Simulation summary

1. half-Heusler TaCoSn, lead dopant on a tin site, substitution level 1/8: r2SCAN meta-GGA substitution energy 1.10 eV
2. orthorhombic hafnium antimonide (Hf5Sb3) (Fmmm), neutral missing hafnium atom (11-fold site), 32-atom simulation cell: HSE06 hybrid DFT density of states within about 0.4 eV of the Fermi level 0.418 states/eV per atom
3. BaCaO2 (P4/mmm): HSE06 hybrid DFT density 4.842 g/cm³, mean distance to the nearest neighbour 2.611 Å, mean distance from Ba to its 6 nearest neighbours 2.618 Å, mean distance from Ca to its 6 nearest neighbours 2.618 Å
4. Y3PtPd2Sn3 (P31m), neutral Pd-on-Y antisite, 27-atom cell, from the pure elements: DFT (PBEsol) formation energy 2.68 eV
5. tetragonal EuHBr (P4/nmm): LDA+U largest spin moment on one atom 6.748 μB
6. RbCrI3 (C2/m), (100) surface, 13.6 Å film: r2SCAN meta-GGA (remark: doubtful: the cell's symmetry or starting geometry may have kept it from a lower structure) mean distance to the nearest neighbour 3.037 Å, distance between the film's outermost nuclei 11.11 Å, shortest distance between two atoms 2.769 Å
7. orthorhombic yttrium platinum silicide (Y3Pt2Si3) (Cmcm), arsenic dopant on a silicon site (9-fold site), substitution level 1/18: SOGGA11 density of states within about 0.4 eV of the Fermi level 0.368 states/eV per atom
8. V3MnIr4 (Cmmm), Cu substituting for Ir (site 2 of 2), 1 in 16: r2SCAN meta-GGA (remark: doubtful) density of states within about 0.4 eV of the Fermi level 0.728 states/eV per atom, spin polarisation near the Fermi level -21.06 %, net spin moment of the cell 1.452 μB, largest spin moment on one atom 3.409 μB
9. monoclinic titanium hafnium tantalum selenide (TiHf2TaSe8) (P2/m), bismuth dopant on a hafnium site (site 1 of 2), substitution level 1/4: DFT-LDA (remark: doubtful: it includes the strain energy of another functional's geometry) substitution energy 4.47 eV
10. Mn2Ga2Ge (P-3m1): DFT (PBEsol) lattice constant a 4.083 Å, lattice constant c 4.982 Å, density 7.432 g/cm³, mean distance to the nearest neighbour 2.440 Å, shortest distance between two atoms 2.422 Å
11. TiIrPdCu (F-43m), (110) surface, 10.7 Å film: HSE06 hybrid DFT density of states within about 0.2 eV of the Fermi level 0.320 states/eV per atom
12. hexagonal scandium cobalt germanide (ScCo6Ge6) (P6/mmm), (10-11) surface, film thickness 11.3 Å: HISS (remark: doubtful: it includes the strain energy of another functional's geometry) surface energy 2.04 J/m2